Crystal	Case	Method	Remark	Result
the reaction Ir(CH3C(O)CHC(CH2)O)(acac)* → Ir(acac)* + CH3C(O)CHC(CH2)O* on Si-terminated IrSi(011) (axes b < a < c)	acac: acetylacetonate	r2SCAN+rVV10//rev-vdW-DF2	this method puts whole depositions too far uphill	reaction energy E_rxn, non-interacting separate adsorbates -0.78 eV
a-HfO2 slab with 6.7 surface OH per nm²	reaction O-H* + HfCp2Me2 → O-Hf(C5H5)2Me* + CH4 (HfCp2Me2 = bis(cyclopentadienyl)dimethylhafnium) at a full inhibitor layer of aniline (bound by aniline + OH* → C6H6N* + H2O; 4.2 per nm²), less one molecule per cell,, cell footprint 1.19 nm²	r2SCAN+rVV10	not checked against measurements; a surface atom is drawn up, over an unknown barrier; one patch of a glass that a learned potential made	reaction energy from the separated reactants to the adsorbed products -0.47 eV; reaction energy between isolated reactants and isolated products -0.56 eV